Computed values

Q: What does TASK give for TiSHI [R3m]?
A: The strong-absorption onset (α = 10 μm⁻¹) is 1.798 eV, the power reflection coefficient at 589 nm is 32.36 %, the real refractive index (589 nm) is 3.512, the extinction coefficient k at 589 nm is 0.640, the real refractive index (193 nm) is 1.386 and the extinction coefficient k at 193 nm is 1.322.

Q: What does EAM (force field) give for Ni2Cu4Pd [P-1, #2]?
A: The cell volume per atom is 12.1 Å³/atom.

Q: What does SevenNet-l3i5 (machine-learned potential) give for CoOs4Hf5 [P4/mmm, #123] ((001) biaxial strain, ε = +1.5%)?
A: The cell volume per atom is 17.2 Å³/atom.

Task: estimate the GGA-PBEsol result for SrAgAs [P-6m2].
Answer: DOS within ~0.2 eV of E_F 0.193 states/eV per atom, mean Fermi velocity ⟨v_F⟩ 3.725 10⁵ m/s, G_Hill 30.79 GPa, polycrystalline Young's modulus (Hill) 78.17 GPa, elastic constant C11 128.5 GPa and elastic constant C12 57.34 GPa

Task: estimate the TASK result for PdCu3Co12 [P-6m2, #187].
Answer: DOS within ~0.4 eV of E_F 0.755 states/eV per atom, spin polarisation of the electronic states near the Fermi level -68.88 % and largest local spin magnetic moment μ_spin 1.877 μ_B

Task: estimate the rigid-ion Morse (force field) result for rutile stannic oxide (+1.5% shear deformation between [110] and [001]).
Answer: energy relative to the unstrained structure 1.054 meV per atom and τ_shear 1.882 GPa

Q: What does HSE06@PBE give for Si2CO6 [C222, #21]?
A: The calculated electronic band gap is 7.98 eV.

Task: estimate the r²SCAN result for NiTiGe [P-6m2, #187].
Answer: Debye temperature from elastic constants 467.1 K

Q: What does r²SCAN give for VSi2C3 [Cm, #8]?
A: The crystal density is 3.653 g/cm^3, the avg. NN distance r_NN is 1.895 Å, the lattice constant a is 16.30 Å, the cell length b is 3.112 Å, the c-axis lattice parameter is 5.128 Å and the ∠(a, c) of the conventional cell is 90.16 °.

Q: What does HSE give for SnFe2 [P-3m1, #164] (remark: without LO-TO splitting)?
A: The highest-frequency Γ mode without LO–TO splitting is 227 cm⁻¹.

Q: What does BEEF-vdW give for GaNiW6 [Pm-3, #200]?
A: The DOS within ~0.2 eV of E_F is 0.582 states/eV per atom.

Task: estimate the r²SCAN result for Pb2Zn2KRb3 [Pm, #6].
Answer: minimum first-shell distance around Zn 2.654 Å and distance from Zn to its farthest first-shell neighbor 2.660 Å